Within PBEsol, monoclinic La3B2N3 (P2/m) is found to have a net magnetization of 0.00 μB/atom.